First-principles data

With DFT-r2SCAN, we obtain for monoclinic AgAs2 [P21/c] a net magnetization of 0.00 Bohr magnetons per atom.
Calculations on CaTiWFeCoAs3 [P3m1] with DFT-r2SCAN yield a net magnetization of 0.00 Bohr magnetons per atom.
Calculations on AgVTeO6 [Cc] with r²SCAN+U yield a net magnetization of 0.00 Bohr magnetons per atom.
With DFT-HSE06, we obtain for Zn2Ge2AsP3 [C2] a net magnetization of 0.00 Bohr magnetons per atom.